Crystal  Symmetry  System  Theory  Result
trigonal GaHSiSr  No. 156  (10-10) biaxial strain, ε = -2.4%  rev-vdW-DF2  strain energy Es 8.085 meV atom⁻¹; average in-plane stress (tensile positive) -2.970 GPa
monoclinic As₂Cu₂O₇  No. 12  uniaxial strain ε = -1.6% along [001]  DFT-r2SCAN  largest atomic spin magnetic moment 0.707 μ_B; strain energy Es 0.885 meV atom⁻¹; σ_uniaxial (tensile > 0) -1.264 GPa
tetragonal Co₉GaSc₂  No. 123  -  PBEsol+DMFT  calculated band-gap energy 0.00 eV
tetragonal CsSeTl  No. 129  -  DFT (LDA)  formation energy -0.71 eV per atom